{"compound": "amorphous InGaZnO4 (a-InGaZnO4)", "system": "O atom (bonded to 3 Ga; 3.03 Å from the defect) at interstitial H (charge -1; as H on metal; nearest metals Ga at 1.6 Å, Zn at 1.7 Å, In at 2.9 Å, Zn at 3.0 Å and Zn at 3.5 Å)", "method": "DFT-r2SCAN", "remark": "such values missed their lab check; a learned potential made the glass; usually not the lowest form at this charge; includes a lasting rearrangement of the glass", "electric quadrupole coupling constant C_Q of the O-17 nucleus [MHz]": 4.84, "quadrupolar asymmetry": 0.31}